| formula | symmetry | system | functional | remark | result | observed |
|---|---|---|---|---|---|---|
| monoclinic Ge5N8Si | Pm | point defect Sb_Ge (site 2 of 5), with 20% antimony | DFT-PBEsol | doubtful: the moment doesn't fit the electron count, so bands are partly filled on this k-mesh | computed largest gap near E_F 0.540 eV; computed HOMO-LUMO energy gap ΔE_HL 0.000 eV | - |
| alpha-cristobalite O2Si | P41212 | (100) slab, 5.0 Å thick layer | SevenNet-0 (machine-learned potential) | - | surface energy per unit area 0.64 J/m² | O2Si (amorphous): mean surface energy = 0.27 J/m² (surface enthalpy) |
| hexagonal BCSc | P63/mmc | - | DFT (r2SCAN) | - | computed energy band gap 0.00 eV | - |
| rhombohedral GaS | R3m | sheet, 2L | HSE06@PBE | - | conduction band minimum below the vacuum level 3.61 eV | - |
| orthorhombic O4TiW | Cmmm | (010) slab, 13.7 Å thick layer | DFT (LDA) | - | density of states N(E) averaged over approximately E_F ± 0.2 eV 0.624 states/eV per atom | - |
| Ti3Se2Te4 | P3m1 | - | PBE+D3(BJ) | - | density of states N(E) averaged over approximately E_F ± 0.4 eV 0.463 states/eV per atom | - |
| tetragonal InN4ScY2 | I-4m2 | - | DFT-PBEsol | - | lattice parameter a 4.740 angstrom; length of lattice vector c 9.373 angstrom | - |
| ferroelectric LiNbO3 | - | point defect V_Li⁰, 40-atom host supercell | DFT-PBE | - | cell spin magnetic moment 1 μ_B; maximum local spin moment 0.095 μ_B | - |